formula & case & functional & remark & donor level (+/0) below E$_{c}$ [eV] & acceptor level (0/−) below E$_{c}$ [eV] & donor level (+/0) above E$_{v}$ [eV] & acceptor level (0/−) above E$_{v}$ [eV] \\
\hline
substitutional N at the O site in low-density amorphous InGaZnO$_{4}$ (ρ = 5.53 g/cm³) & at an O site originally bonded to Ga at 1.86 Å, Zn at 1.96 Å, In at 2.11 Å & DD-PBE0 & a learned potential made the glass; not checked against measurements, and a related check on crystals missed; a single hole may be bound too weakly; one site in one model & 1.43 & 1.25 & 2.35 & 2.53 \\